When cation-deficient wurtzite ZnO with 4.17% of cation sites vacant to compensate Ga on 8.33% of cation sites (zero pressure, one Zn42Ga4O48 SQS) is calculated with r²SCAN (remark: the same calculation in r2SCAN+rVV10 missed its lab check), the εxx^∞ (x ⊥ c) is 4.18 and the high-frequency dielectric constant parallel to the c axis is 4.24.